{"formula": "Be3ZnTeS3", "sg": "R3m", "xc": "LDA", "remark": "doubtful: it includes the strain energy of another functional's geometry", "mixing energy relative to Be3ZnTe4 and Be3ZnS4 in the P-43m structure [meV per atom]": 73.90}